Simulation summary

When an O vacancy with added S near the interface of amorphous HfO2 on amorphous In3GaZn2O8 (0.5 Å into the amorphous In3GaZn2O8 from interface 1) is calculated with r2SCAN (remark: one site in one model; the glass itself may hold the carrier; the same calculation in HSE06 missed its lab check), the E$_t$ − E$_v$ (+2/0), a-In$_3$GaZn$_2$O$_8$ is 0.29 eV. We ran r2SCAN on missing O atom near the interface of amorphous Al$_2$O$_3$ with amorphous In$_3$GaZn$_2$O$_8$ (at a depth of 1.3 Å in amorphous Al$_2$O$_3$ from interface 1) (remark: one site in one model; one charge is only metastable; a nearby site is lower; a lower state of another sort isn't counted; a lower structure may be missing; the same calculation in HSE06 missed its lab check) and found that its E$_t$ − E$_v$ (+2/+1), a-In$_3$GaZn$_2$O$_8$ is 2.42 eV and its E$_t$ − E$_v$ (+2/0), a-In$_3$GaZn$_2$O$_8$ is 2.10 eV.